DFT results

## LaAlSi2 (P-3m1)
SevenNet-l3i5 (machine-learned potential) results
formation energy per atom: -0.53 eV per atom

## ZnPd2Cu (Fm-3m), -1.6% biaxial strain in the (110) plane
HSE03 results
mean atomic volume: 13.5 Å³/atom

## Ba2CuAgN (P4/mmm)
DFT (PBEsol) results
K0: 54 GPa

## ThSi2-type YSi2 (I41/amd), +1% biaxial strain in the (001) plane
r2SCAN meta-GGA results
unit cell dimension a: 4.017 Å
c-axis lattice parameter: 14.34 Å
calculated density: 4.165 g/cm^3
⟨dNN⟩: 2.589 Å
shortest Y–X distance (X in the first shell): 3.079 Å
largest Y–ligand distance in the first coordination shell: 3.127 Å
experiment: unstrained YSi2 (alpha-ThSi2 type, I41/amd): a = 4.04, c = 13.42 Å; unstrained YSi2 (tetragonal, I41/amd): density 4.39 g/cm³ (theoretical density)

## GeC (P-6m2)
PBEsol+D3(BJ) results
D(E) averaged from about 0.2 eV below to about 0.2 eV above EF: 0.373 states/eV per atom
Fermi velocity averaged over the Fermi surface: 9.969 10⁵ m/s
total-energy difference E − E_R3m: 1088 meV/atom

## Ga2Al3P3As2 (Imm2)
r2SCAN meta-GGA results
directional harmonic mean hole mass ⟨1/mh*⟩⁻¹: 0.271 mₑ

## Nb4Ir4Ga2BiSb (I-4)
r2SCAN+rVV10 results
remark: doubtful
electron effective mass m*: 0.27 mₑ

## KNaTeBr2Cl4 (C2)
PET-OMAD-S (machine-learned potential) results
highest phonon frequency at q = 0 for the cell used in the calculation: 260.3 1/cm
mixing enthalpy with respect to P312 KNaTeBr6 and P312 KNaTeCl6: -1.412 meV/atom

## InSc3Ag2 (P4/mmm)
HSE06 hybrid DFT results
formation energy per atom: -0.38 eV per atom

## Ga2Al2PSb2As (C2)
DFT (PBEsol) results
remark: without LO-TO splitting
highest optical phonon frequency at Γ: 401 1/cm

## CsPb2F5 (I4/mmm), +1.6% uniaxial strain along [100], other dimensions held
r2SCAN+rVV10+SOC results
computed lowest direct band-gap energy E_dir: 3.574 eV

## La4Zn4Ge2InSn (Imm2)
HSE12s results
computed band gap: 0.00 eV

## Li7TaO6 (R3), -1.2% biaxial strain in the (0001) plane
HISS results
computed lowest direct band-gap energy E_dir: 7.238 eV

## Sn2Si2CGe3 (Amm2), at 2 GPa
SCAN results
D(E) averaged from about 0.2 eV below to about 0.2 eV above EF: 0.113 states/eV per atom

## Cd2Zn3S4Se (R3m)
HSE06 hybrid DFT results
computed band gap: 2.42 eV

## Ga4C3 (R-3m), +1.6% biaxial strain in the (0001) plane
HSE06 hybrid DFT results
computed lowest direct band-gap energy E_dir: 1.946 eV
energy difference ΔE with respect to the unstrained lattice: 7.974 meV/atom
half-trace of the in-plane stress tensor (compression negative): 6.274 GPa

## In7Sn2 (P-31m)
HSE12s+SOC results
D(E) averaged from about 0.4 eV below to about 0.4 eV above EF: 0.414 states/eV per atom

## Hf6Nb2MoIn3 (Cmmm)
r2SCAN meta-GGA results
K0: 121 GPa

## TiP4 (C2/m)
DFT-LDA results
formation energy per atom: -0.49 eV per atom

## RbIF2 (C2/m)
vdW-DF2 results
mean atomic volume: 29.9 Å³/atom

## CaLaMg4 (Imm2), on the lattice of CaLaIn4
r2SCAN meta-GGA results
⟨dNN⟩: 3.060 Å
average distance from the Mg site to its first coordination shell: 3.169 Å

## Li4Be4AsP3 (Imm2)
DFT (PBEsol) results
formation energy per atom: -0.52 eV per atom

## La2Rh (R-3m), -1.6% biaxial strain in the (0001) plane
HSE06 hybrid DFT results
mean atomic volume: 32.6 Å³/atom

## tiemannite (HgSe), +2% biaxial strain in the (110) plane
r2SCAN meta-GGA results
energy difference ΔE with respect to the unstrained lattice: 5.208 meV/atom
half-trace of the in-plane stress tensor (compression negative): 1.436 GPa